1. thallium titanium oxide (Tl$_{8}$TiO$_{6}$) (space group R$\bar{3}$, rhombohedral), (3$\bar{1}$$\bar{2}$1) surface plane: r2SCAN+rVV10 surface energy 0.3 J/m²
2. ordered Hf$_{0.25}$Zr$_{0.75}$N (space group Pm$\bar{3}$m, cubic): PBEsol crystallographic density D$_{x}$ 9.02 g/cm^3, energy relative to competing phases 21 meV/atom, DOS at E$_{F}$ 0.32 per eV per atom
3. TlCrGeSeS$_{3}$ (space group P2$_{1}$/m, monoclinic): r2SCAN lowest antisite pair formation energy 1.10 eV
4. intermetallic TaFeIr$_{2}$Al$_{2}$ (space group P$\bar{3}$m1, trigonal), (02$\bar{2}$1) surface plane: r2SCAN work function Φ 4.4 eV